DFT results

Compound & Space group & System & observed & Functional & Remark & Result \\
\hline
BeSe & P$\bar{3}$m1 & - & BeSe (F-43m): band gap 4.2 eV & sX-LDA & - & theoretical band gap 3.46 eV \\
epsilon-Ti2N & P42/mnm & In substituting for Ti, 1 in 16 & - & DFT (r2SCAN) & - & substitution energy 3.79 eV \\
BiF$_3$ & P$\bar{3}$c1 & - & BiF3 (phase not stated): formation enthalpy -910.8 kJ/mol (298 K) & PBEsol+D3 & doubtful: it includes the strain energy of another functional's geometry & formation energy -2.45 eV per atom \\
Ag$_5$Cu(010) & Amm2 & 5.6 Å slab & - & MEAM (force field) & - & surface energy 0.92 J/m² \\
WPt$_{12}$Cu$_3$ & P4/mmm & - & - & MACE-MPA-0 (machine-learned potential) & - & formation energy -0.17 eV per atom \\
MgSnN2 & I-42d & - & - & DFT (PBEsol) & - & elastic constant C13 111.7 GPa; elastic constant C33 173.1 GPa; elastic constant C44 95.88 GPa; Poisson's ratio (Hill average) 0.301; longitudinal speed of sound in a polycrystal 6.391 km/s; transverse speed of sound in a polycrystal 3.411 km/s \\
Mg$_4$LaIr$_2$(100) & P4$_2$/mnm & 8.4 Å slab & - & DFT (r2SCAN) & - & surface energy 1.34 J/m² \\
Pt4AgTe8 & I-4m2 & P substituting for Te (4-fold site), 1 in 16 & - & DFT (r2SCAN) & - & substitution energy 0.15 eV \\
VPt$_3$ & P2$_1$/m & - & - & DFT (r2SCAN) & - & shortest distance between two atoms 2.639 Å \\
V$_6$MnIn & Pm$\bar{3}$ & - & - & vdW-DF-cx & - & density of states within about 0.4 eV of the Fermi level 1.013 states/eV per atom \\
ordered Ga$_{2.5}$Al$_{0.5}$NAs$_2$ & P3m1 & neutral Ga-on-As antisite (Ga$_{As}$) (site 3 of 4), 48-atom supercell, referenced to the pure elements & - & DFT (LDA) & doubtful: it includes the strain energy of another functional's geometry & formation energy 1.10 eV \\
Y$_4$N$_2$STe$_2$(010) & C2/m & 7.9 Å slab & - & DFT (PBEsol) & - & electron affinity 3.02 eV \\